First-principles data

Q: What does RPBE//rev-vdW-DF2 give for the reaction Ru(C6H6)(chd)* → Ru(C6H6)* + chd* on Ru(10-15) (chd: 1,3-cyclohexadiene) (remark: this method puts whole depositions too far uphill)?
A: The ΔE_rxn (species adsorbed separately) is -2.54 eV.

Task: estimate the RPBE//r2SCAN+rVV10 result for the reaction 2 P (top layer) → P2(g) + a dimer vacancy (desorption of a group V dimer) at the two atoms of one dimer (bare P and bare P) on clean Ge(001)-2×1 terminated by a monolayer of P (2.56 nm² cell) (remark: not checked against measurements; for the first to leave a perfect terrace).
Answer: energy of reaction to the separated products 3.78 eV

Q: What does optB88-vdW//rev-vdW-DF2 give for the surface reaction cyclo[CH(SiI)CHCHCHCH]* → cyclo[CH(Si)CHCHCHCH]* + I* on a C54-TiSi2(111) surface terminated by Si (remark: not checked against measurements)?
A: The ΔE_rxn (species adsorbed separately) is -0.07 eV.

Q: What does optB88-vdW//rev-vdW-DF2 give for the reaction MoO(OH)N* → MoO2N* + H* on Mo/N-terminated β-Mo2N(001) (remark: this method puts whole depositions too far uphill)?
A: The ΔE_rxn (species adsorbed separately) is -0.35 eV.

Task: estimate the rev-vdW-DF2 result for the reaction H2O* + F* → HF* + OH* on Mo(110) precovered with 10.7 F per nm² (1.12 nm² cell) (remark: not checked against measurements; the layer rearranges into a higher form than its reference, and a lower one may exist; an adsorbed state may be short-lived; the layer has a lower arrangement that the search missed).
Answer: ΔE_rxn (species adsorbed separately) 0.23 eV

Q: What does optB88-vdW//r2SCAN+rVV10 give for the reaction O-H* + Ru(PhEt)(Et-chd) → O-Ru(PhEt)(Et-chd·H)* (Ru(PhEt)(Et-chd) = (1-ethyl-1,4-cyclohexadiene)(ethylbenzene)ruthenium) on OH-terminated a-WO3 (4.1 OH/nm²) as a model for tungsten native oxide (1.46 nm² cell) (remark: not checked against measurements; one patch of a glass that a learned potential made)?
A: The reaction energy from the separated reactants to the adsorbed products is -1.78 eV.

Q: What does HSE06-D3(BJ)//r2SCAN+rVV10 give for the etch step (*Ge)2(*GeCl)GeCl + H(g) → (*Ge)(*GeCl)GeHCl + *Ge• (H• breaking the Ge-Ge back bond) on Ge(100)-(2×1), with one Cl on each dimer atom (1.28 nm² cell) (remark: not checked against measurements; its electronic state is in doubt)?
A: The reaction energy referenced to the separated reactants is -0.90 eV.

Task: estimate the optB88-vdW//rev-vdW-DF2 result for Al(C2H5)3I_ad → Al(C2H5)3_ad + I_ad on Al-terminated γ-TiAl (110) (remark: this method puts whole depositions too far uphill).
Answer: ΔE_rxn (species adsorbed separately) -0.06 eV

Q: What does optB88-vdW//r2SCAN+rVV10 give for the reaction O-H* + HfCl4 → O-HfCl3* + HCl at a full inhibitor layer of butanethiol (bound by BuSH + OH* → C4H9S* + H2O; 3.3 per nm²), less one molecule per cell, on amorphous HfO2 with 6.7 OH/nm² (1.19 nm² cell) (remark: not checked against measurements; one patch of a glass that a learned potential made; the separated products may be too high)?
A: The ΔE_r for non-interacting reactants going to non-interacting products is -0.71 eV.

Q: What does RPBE//rev-vdW-DF2 give for dissociation of adsorbed Hf(CH2) into Hf* and CH2* on Hf/N-terminated HfN(100) (remark: this method puts whole depositions too far uphill; the program warned about an electronic state)?
A: The ΔE_rxn (species adsorbed separately) is 1.48 eV.

Task: estimate the r2SCAN+rVV10//rev-vdW-DF2 result for the elementary step *SiH3Cl → *SiH3 + *Cl on tetragonal-phase MoSi2(110) with mixed Mo/Si termination (remark: not checked against measurements).
Answer: ΔE_rxn (species adsorbed separately) -0.10 eV

Task: estimate the r2SCAN+rVV10 result for the etch step (*Si)SiF3 + *Si-F → *Si + *Si + SiF4(g) (SiF4 leaving, with a neighbour's F; once the site has reacted with 2 F2) on Si(111), with one F on each top Si atom (1.15 nm² cell) (remark: this method missed its lab check on desorption; an adsorbed atom starts beneath the surface).
Answer: net reaction energy after product desorption 0.04 eV and desorption energy of the product molecule 0.34 eV